Calculated properties

Al1 Mn2 Ni1 (I-4m2) was studied in r²SCAN+rVV10, where its theoretical energy band gap equals 0.00 eV.
Within DFT (r2SCAN), Co2 Pt1 Ti1 (P4/mmm) is found to have an enthalpy of formation of -0.49 eV/atom.
Within r²SCAN+U, Ag1 F6 Mo1 Tl2 (Fm-3m) is found to have a mass density of 6.94 g/cc and an E_compound − E_competing phases of 62 meV/atom.
Within vdW-DF-cx, Cu2 Li1 Se4 Ta1 (I-42m) is found to have a magnetization M of 0.00 Bohr magnetons per atom.
Cs3 Li1 Pb4 (Cmcm) was studied in hybrid DFT (HSE06), where its theoretical direct band gap equals 0.59 eV.
Within r²SCAN+U, K2CoO3 (C2/m) is found to have a magnetization M of 0.00 Bohr magnetons per atom.
Within r²SCAN+rVV10, barium zinc fluoride (BaZnF4) (Cmc21) is found to have a magnetization M of 0.00 Bohr magnetons per atom.
Within DFT (r2SCAN), Cs1 Cu3 F12 Ni1 (R-3m) is found to have an enthalpy of formation of -2.00 eV/atom.
B1 Cu2 Lu1 S4 (I-42m) was studied in DFT (r2SCAN), where its mass density equals 5.72 g/cc, its E_compound − E_competing phases equals 103 meV/atom and its E_coh equals 4.66 eV/atom.
Within r²SCAN+rVV10, B11 C58 N11 (Pm) is found to have a theoretical smallest direct bandgap minus fundamental bandgap of an isolated layer of 0.00 eV, a depth of the highest occupied state below the vacuum level in an isolated layer of 4.18 eV, a vacuum level offset ΔE_vac between the two sides of an isolated layer of 0.00 eV, a theoretical ΔEg (free-standing 1L − bulk) of 0.05 eV and a net sheet magnetisation of a free-standing layer of 0 μB per nm².
Within DFT (r2SCAN), Pt1 Rh1 Ta1 (Imm2) is found to have a mass density of 17.17 g/cc, an E_compound − E_competing phases of 61 meV/atom, an E_coh of 7.01 eV/atom and a density of states at the Fermi level of 0.60 per eV per atom.
Within DFT (r2SCAN), Ge4 La3 Rh4 (Immm) is found to have an enthalpy of formation of -0.99 eV/atom.
Within DFT (PBE), Ge1 Li2 O6 Te1 (R3) is found to have an enthalpy of formation of -1.57 eV/atom.
Within DFT (r2SCAN), Sr2YSbO6 (P21/c) is found to have a magnetization M of 0.00 Bohr magnetons per atom.
Within HSE06+D3, SrCu2Se2 (Pnnm) is found to have a magnetization M of 0.00 Bohr magnetons per atom.
Within DFT (PBE), B2 Ca2 Rh5 (Pbam) is found to have a magnetization M of 0.00 Bohr magnetons per atom.
Within G₀W₀@r²SCAN, LuAP perovskite is found to have an offset of the lowest direct bandgap above the fundamental bandgap in one-shot GW before excitonic corrections of 0.00 eV.
thallium(III) phosphate (TlPO4) (Cmcm) was studied in DFT (PBE), where its magnetization M equals 0.00 Bohr magnetons per atom.
Within r²SCAN+rVV10, Tl2Cd3Se4 (Ibam) is found to have a theoretical energy band gap of 1.47 eV.
Within DFT (r2SCAN), MgNiIn2 (Cmcm) is found to have a shear modulus μ of 29 GPa and a Young's modulus E of 78 GPa.
Cd1 F3 Na1 (P-31c) was studied in DFT (r2SCAN), where its mass density equals 4.31 g/cc and its E_coh equals 3.59 eV/atom.
Al1 As1 N4 Zn2 (I-4) was studied in r²SCANh, where its magnetization M equals 0.00 Bohr magnetons per atom.
As2 Li2 Si1 (I-42d) was studied in hybrid DFT (HSE06), where its theoretical energy band gap equals 2.09 eV.
F2 I1 Li1 Pb1 (P4mm) was studied in hybrid DFT (HSE06), where its theoretical direct band gap equals 4.36 eV.
L12 UIr3 was studied in DFT (r2SCAN) (remark: the magnetic order is undecided), where its magnetization M equals 0.13 Bohr magnetons per atom.
Cd1 Hf1 O6 Te1 (P321) was studied in r²SCANh, where its theoretical energy band gap equals 4.27 eV.
As2 Mo1 Na2 Pd1 (Pccm) was studied in DFT (r2SCAN), where its magnetization M equals 0.00 Bohr magnetons per atom.
Within DFT (r2SCAN), niobium pyrophosphate (NbP2O7) (P21) is found to have a mass density of 3.14 g/cc and an E_coh of 5.80 eV/atom.
Within hybrid DFT (HSE06), Cl14 Pd5 (C2/m) is found to have a theoretical energy band gap of 1.05 eV.
F6 Na1 Rh1 Tl2 (Fm-3m) was studied in DFT (PBE), where its enthalpy of formation equals -1.95 eV/atom.
Cs1 O1 Tl1 (C2/m) was studied in DFT (r2SCAN), where its volume equals 28.6 Å³ per atom.
Within r²SCAN+rVV10, Be4P2Se (I-4m2) is found to have a magnetization M of 0.00 Bohr magnetons per atom.